Computed values

BEEF-vdW gives SeAsPO6F2 (P3) an electron effective mass of 1.52 m₀.